Calculated properties

[non-SCC DFTB (tight binding)] SiO2 (space group Cc), +1% uniaxial strain along [010]: energy relative to the unstrained cell = 0.161 meV/atom, uniaxial stress, positive in tension = 0.381 GPa
[EAM (force field)] W4CoAl7 (space group Imm2) (remark: doubtful: it relaxed to a cell whose proportions differ from the given one's by over 8%): bulk modulus = 91 GPa
[r2SCAN] Sr4V2AgO9 (space group Fmm2): net moment = 0.1 μB per atom
[PET-OMAD-S (machine-learned potential)] GeSb2STe3, two-dimensional structure: energy of formation = -0.1 eV per atom